| Formula | Space group | Method | Interband ε2 (0.5 eV) | Interband ε2 (0.75 eV) | Interband ε2 (1 eV) | Interband ε2 (1.25 eV) | Interband ε2 (1.5 eV) | Interband ε2 (2 eV) |
|---|---|---|---|---|---|---|---|---|
| Ba5Si4 | C2/m | DFT-r2SCAN | 19 | 16 | 12 | 15 | 14 | 13 |